Computed values

[r²SCAN+rVV10] ordered Mg0.2Cd0.8Te (space group I-4m2, tetragonal): ρ_calc = 5.37 g cm⁻³, energy relative to competing phases = 1 meV/atom, cohesive energy = 2.58 eV atom⁻¹
[DFT-HSE06] NaTbP2S6 (space group P-1) (remark: 4f levels left out): calculated band gap = 3.57 eV